At the GGA-PBEsol level, InVNbC (P-3m1, #164) shows a formation energy of -0.45 eV/atom.

According to r2SCAN+rVV10, Ag4Na3Sb4(100) (Immm, #71) has a work function of 4.13 eV.